Computed values

PBEsol run on AgAu3In8 (P422) (remark: doubtful) finished: density of states within about 0.4 eV of the Fermi level = 0.338 states/eV per atom
HSE06 run on Mg2Hg3Te5 (F222) finished: theoretical band gap = 1.03 eV
r2SCAN run on ScPd2Ag (P4/mmm), neutral vacancy on the Sc sublattice, periodic cell with 32 atoms finished: density of states within about 0.4 eV of the Fermi level = 0.161 states/eV per atom
PBEsol run on (11-20)-oriented AlGeO3 surface (P-31m), 4.8 Å slab finished: ionization potential = 7.41 eV
HSE06 run on (10-10)-oriented WRu5 surface (P-62m), 16.3 Å slab (remark: doubtful: it includes the strain energy of another functional's geometry) finished: surface energy = 3.58 J/m2
optB86b-vdW run on Bi3Sb3S2Te7 (P1), free-standing 2D crystal, 1L nanosheet (remark: doubtful) finished: ionization potential = 5.31 eV
r2SCAN run on Al2GaPAs2 (Imm2), (010) surface, 5.9 Å film finished: theoretical smallest direct gap = 0.938 eV
r2SCAN run on H3Fe2O3Cl (R-3m) finished: lattice constant a = 6.935 Å, lattice constant c = 14.40 Å
r2SCAN+rVV10 run on orthorhombic MgSiN2, Co at the Si position, 1 out of 8 finished: net spin moment of the cell = 5 μB, largest spin moment on one atom = 2.923 μB
r2SCAN run on Ta6RhPt5 (Immm), (001) surface, 5.9 Å film finished: density of states within about 0.2 eV of the Fermi level = 0.698 states/eV per atom
HISS run on MnGa3 (Fmmm) finished: magnetic moment = 1.03 μB/atom
SevenNet-l3i5 (machine-learned potential) run on MoCoRhCu (I-4m2) finished: elastic Debye temperature = 328.7 K
PBEsol run on SiC (Cm) finished: density of states within about 0.4 eV of the Fermi level = 0.078 states/eV per atom
vdW-DF-cx run on B3P2As (P3m1), neutral vacancy on the As sublattice, supercell size: 24 atoms, reference: pure elements (remark: doubtful: it includes the strain energy of another functional's geometry) finished: formation energy = 4.98 eV
HSE06 run on (110)-oriented Ti2MoSb surface (P4/mmm), 9.6 Å slab finished: theoretical band gap = 0.00 eV
PET-OMAD-S (machine-learned potential) run on Au2Ag3 (C2/m) finished: formation energy = -0.04 eV/atom